DFT results

In2GaPAs2 [P3m1] was studied in DFT (PBEsol), where its elastic constant C44 equals 27.98 GPa. W7Ta [P-4m2] was studied in PET-OMat-S (machine-learned potential), where its elastic constant C44 equals 86.97 GPa, its Poisson's ratio (Hill average) equals 0.312, its longitudinal speed of sound in a polycrystal equals 4.847 km/s, its transverse speed of sound in a polycrystal equals 2.531 km/s and its elastic Debye temperature equals 330.1 K. ordered Sn0.2Si0.3Ge0.5 [I-4m2] was studied in PET-MAD-S 1.6 (machine-learned potential), where its elastic constant C44 equals 43.49 GPa. Within DFT (PBE), BaSrCdAs2 [P3m1] is found to have an elastic constant C44 of 20.87 GPa. Within PET-OMat-S (machine-learned potential), GaVC2 [P3m1] is found to have an elastic constant C44 of 39.58 GPa, a Poisson's ratio (Hill average) of 0.350, a longitudinal speed of sound in a polycrystal of 6.760 km/s, a transverse speed of sound in a polycrystal of 3.245 km/s and an elastic Debye temperature of 471.6 K. CPb3 [P-4m2] was studied in PET-MAD-S 1.6 (machine-learned potential), where its elastic constant C44 equals 4.81 GPa and its Poisson's ratio (Hill average) equals 0.450. Within MACE-MPA-0 (machine-learned potential), YC6 [P6_3/mmc] is found to have an elastic constant C44 of 40.93 GPa. Within PBEsol+D3(BJ), purple plague (AuAl2) [Fm-3m] is found to have an elastic constant C44 of 53.98 GPa, a Poisson's ratio (Hill average) of 0.346, a longitudinal speed of sound in a polycrystal of 4.797 km/s, a transverse speed of sound in a polycrystal of 2.327 km/s and an elastic Debye temperature of 299.4 K. When it is measured, the Debye temperature is 192 K (from 197Au recoil-free fraction, Mössbauer recoil-free fraction).